{"formula": "CaNi4Ge6", "sg": "I-42m", "case": "(001) surface, 13.1 Å film", "xc": "r2SCAN+rVV10", "work function [eV]": 4.48}
{"formula": "Sc4Pt3Ga", "sg": "No. 166", "case": "silicon-for-gallium substitution, 1 in 4", "xc": "HSE06", "energy of substitution [eV]": 0.21}
{"formula": "Ba3AlN3", "sg": "P63/m", "case": "neutral Al vacancy, 42-atom cell", "xc": "PBEsol", "total magnetization of the cell [μ_B]": 2.995, "highest spin moment of any atom [μ_B]": 0.612}
{"formula": "Sc4PSe2S", "sg": "P2/m", "case": "Cl substituting for S, 1 in 4", "xc": "optB88-vdW", "DOS within ~0.4 eV of EF [states/eV per atom]": 0.499}
{"formula": "TaCoRu", "sg": "No. 74", "xc": "PBEsol", "formation energy [eV/atom]": -0.16}
{"formula": "SnSc2Te4", "sg": "No. 22", "xc": "PBEsol", "remark": "doubtful: it relaxed to a cell whose proportions differ from the given one's by over 8%", "volume [A^3/atom]": 30.0}
{"formula": "MgCdHg2Se4", "sg": "No. 121", "xc": "HSE06", "formation energy [eV/atom]": -0.69}
{"formula": "La2IrPd (110) surface", "sg": "No. 225", "case": "5.0 Å film", "xc": "r2SCAN", "work function [eV]": 2.61}
{"formula": "Ta3CN2", "sg": "No. 187", "case": "oxygen-for-carbon substitution, 1 in 8", "xc": "HSE06", "energy of substitution [eV]": -4.17}
{"formula": "Bi2Sb2S3Te3", "case": "nanosheet", "xc": "r2SCAN", "cell parameter a [Å]": 4.156, "b-axis lattice constant [Å]": 7.212, "thickness t measured between outermost atomic centres [Å]": 7.587}
{"formula": "TiMo3Se3Te5", "sg": "P1", "case": "neutral Ti-on-Mo antisite (next to 1 Se and 5 Te), 24-atom cell", "xc": "HSE06", "DOS within ~0.4 eV of EF [states/eV per atom]": 0.392}
{"formula": "Mg5Y (101) surface", "sg": "No. 123", "case": "6.7 Å film", "xc": "r2SCAN+D3(BJ)", "remark": "doubtful", "DOS within ~0.2 eV of EF [states/eV per atom]": 0.835}
{"formula": "MgHf4S8", "sg": "No. 12", "case": "neutral magnesium-on-hafnium antisite defect (site 1 of 2), 26-atom cell", "xc": "HSE06", "DOS within ~0.4 eV of EF [states/eV per atom]": 0.252}
{"formula": "Ta7Ag", "sg": "No. 229", "xc": "PBEsol", "maximum zone-centre vibrational frequency of the computational cell [1/cm]": 188.4, "enthalpy of mixing ΔH_mix with respect to pure Im-3m tantalum and Im-3m silver [meV atom⁻¹]": 105.1, "Voigt-Reuss-Hill Poisson ratio ν_VRH": 0.355, "longitudinal sound speed in the polycrystalline material [km s⁻¹]": 4.211, "transverse elastic wave velocity in the polycrystal [km s⁻¹]": 1.999, "Debye temperature ΘD from the average sound velocity [K]": 258.2}
{"formula": "La2PtSn2", "sg": "C2/m", "case": "(010) surface, 4.6 Å film", "xc": "BEEF-vdW", "calculated electronic band gap [eV]": 0.00}
{"formula": "ScRh2Si2 (100) surface", "sg": "No. 139", "case": "7.9 Å film", "xc": "PBEsol", "DOS within ~0.2 eV of EF [states/eV per atom]": 0.526}